Computed values

According to HSE06 hybrid DFT, a (10-10)-oriented film of Mo<sub>2</sub>Zn (about 12 Å thick ({211} on the underlying cubic axes), with Nb for the outermost Mo) has a calculated band gap of 0.00 eV.

According to HSE06+D3(BJ), a freestanding sheet of tetragonal Nb<sub>5</sub>Se<sub>2</sub> (space group I4/mmm, No. 139) (1 layer) has a calculated band gap of 0.00 eV.

According to optB88-vdW, the (111) surface of Y6In2C (space group Fm-3m) (16.8 Å film) has a calculated band gap of 0.00 eV.

According to HSE06 hybrid DFT, tetragonal Hf<sub>2</sub>Ru (space group P4/mmm, No. 123) has a calculated band gap of 0.00 eV.